DFT results

tetragonal Hf-Nb-Zn compound Hf$_{2}$NbZn (space group P4/mmm) was studied in r2SCAN meta-GGA, where its Fermi-level density of states g(E$_{F}$) in the presence of SOC equals 0.61 per eV per atom and its cohesive energy per atom with spin-orbit coupling (SOC) equals 5.03 eV/atom.
Within r2SCAN meta-GGA, rhombohedral Y-Cu-Al compound Y$_{3}$Cu$_{7}$Al$_{2}$ (space group R$\bar{3}$m) is found to have a ρλ along the worst axis of 17.0 ×10⁻¹⁶ Ω m².
trigonal Ba-La-Mg-Sn compound BaLaMg$_{2}$Sn$_{2}$ (space group P$\bar{3}$m1) was studied in r2SCAN meta-GGA, where its minimum magnesium–tin bond distance d$_{min}$ equals 2.90 angstrom, its minimum lanthanum–magnesium bond distance d$_{min}$ equals 3.36 angstrom and its minimum barium–tin bond distance d$_{min}$ equals 3.74 angstrom.
Within r2SCAN+rVV10, monoclinic francium aluminum arsenide (Fr$_{3}$Al$_{2}$As$_{3}$) (space group P2$_{1}$/m) is found to have a minimum aluminum–arsenic bond distance d$_{min}$ of 2.45 angstrom and a minimum francium–arsenic bond distance d$_{min}$ of 3.59 angstrom.
Within r2SCAN meta-GGA, orthorhombic Sc-Co-In compound Sc$_{3}$Co$_{2}$In$_{3}$ (space group Immm) is found to have an avg. spin mag. moment per Co (own + induced) of 1.16 Bohr magnetons.
Within r2SCAN meta-GGA, cubic Mg$_{4}$P$_{6}$N$_{12}$Se (space group I$\bar{4}$3m) is found to have a mean Bader charge on magnesium atoms of 1.72 e, a mean Bader charge on phosphorus atoms of 3.66 e, a mean Bader charge on nitrogen atoms of -2.27 e and a mean Bader charge on selenium atoms of -1.64 e.
CaCu2As2 (space group P4/nmm) was studied in r2SCAN meta-GGA, where its compression modulus equals 88 GPa.
orthorhombic Ir-Au-In compound Ir$_{3}$Au$_{2}$In$_{8}$ (space group Cmmm) was studied in r2SCAN meta-GGA, where its electronic DOS at the Fermi energy equals 0.30 per eV per atom.
orthorhombic Cu$_{2}$CdGeTe$_{2}$S$_{2}$ (space group Fmm2) was studied in r2SCAN meta-GGA, where its compression modulus equals 61 GPa.
tetragonal Sc$_{2}$SbTe (space group P4/mmm) was studied in r2SCAN+rVV10, where its formation enthalpy equals -1.25 eV/atom.
Within r2SCAN+U, monoclinic MgMn$_{3}$O(PO$_{4}$)$_{3}$ (space group P2$_{1}$/m) is found to have a Mn 3d orbital occupancy per atom of 4.9, a manganese 3d band centre (filled states only, valence band top at zero) of -3.39 eV, a P 3p orbital occupancy per atom of 1.0, a phosphorus 3p band centre (filled states only, valence band top at zero) of -5.55 eV, an O 2p orbital occupancy per atom of 5.1 and an oxygen 2p band centre (filled states only, valence band top at zero) of -3.33 eV.
Within r2SCAN meta-GGA, orthorhombic barium platinum gallium silicide (BaPt$_{3}$GaSi) (space group Cmcm) is found to have a Fermi-level density of states g(E$_{F}$) in the presence of SOC of 0.31 per eV per atom.
Within r2SCAN + spin-orbit coupling, triclinic C$_{11}$H$_{15}$N$_{3}$O$_{5}$ (space group P$\bar{1}$) is found to have a valence-band spin-splitting energy of 0.00 meV, a spin-splitting coefficient α$_{VB}$ of 0.00 eV Å, a conduction-electron spin splitting of 0.00 meV and a spin-splitting coefficient α for conduction electrons of 0.00 eV Å.
Within r2SCAN meta-GGA, rhombohedral Ca-La-Pt compound CaLa$_{2}$Pt$_{9}$ (space group R$\bar{3}$m) is found to have an electric field gradient V$_{zz}$ at Ca of 4.13 ×10²¹ V/m², a η of the EFG at Ca of 0.00, an abs(C$_{Q}$) for Ca of 4.08 MHz, a highest NQR transition frequency for Ca of 0.874 MHz, an electric field gradient V$_{zz}$ at La of 1.51 ×10²¹ V/m² and a η of the EFG at La of 0.00.
RhPtP (space group Pcca) was studied in HSE06 hybrid DFT, where its computed band gap equals 0.00 eV.
Within r2SCAN meta-GGA, monoclinic Sc-Co-Bi compound Sc$_{3}$CoBi (space group P2$_{1}$/m) is found to have a net spin moment of 0.00 μB per atom.